Ca3Pt4Zn7 (P-1), Al substituting for Zn (next to 3 Pt and 5 Zn), 1 in 14
functional: r²SCAN
substitutional energy: -0.52 eV